Simulation summary

Task: estimate the r2SCAN result for the (001) surface of V4GaS8 [F-43m] (4.9 Å film).
Answer: largest local spin magnetic moment μ$_{spin}$ 1.306 μB